First-principles data

| compound | space group | system | theory | remark | γ_surf [J m-2] |
|---|---|---|---|---|---|
| arsenopyrite-type RhP2 | P2_1/c | (100) facet, film thickness 5.3 Å | PBEsol | - | 1.32 |
| Ge1 Sb1 Y2 | Cmcm | (001) facet, film thickness 8.2 Å | SG4 | doubtful: it includes the strain energy of another functional's geometry | 1.19 |
| O4 Pb1 Zr1 | I4_1md | (110) facet, film thickness 4.9 Å | r2SCAN | - | 1.15 |
| Mg2Au2Ag | P4/mbm | (101) surface, 11.9 Å film | r2SCAN | - | 0.97 |